Simulation summary

At the r²SCAN+rVV10 level, Ge4Te5 (P-3m1) shows a modulus of rigidity (G) of 16 GPa and an elastic modulus of 41 GPa.
According to derived from AMSET without the carriers' screening of phonons (r²SCAN's bands fitted to HSE06's, with spin-orbit coupling), and from the phonons' Boltzmann equation (r²SCAN+rVV10), MgSb2 (I4_122) (temperature: 300) has a ZT_max (p-type, T = 300 K, calculated κph) of 0.26.
At the r²SCAN+U level, tristrontium tungstate (C2/c) shows a modulus of rigidity (G) of 47 GPa and an elastic modulus of 121 GPa.
According to r2SCAN, Ni2In-type CoMnSi(10-13) (P6_3/mmc) has a surface energy of 1.7 J m⁻².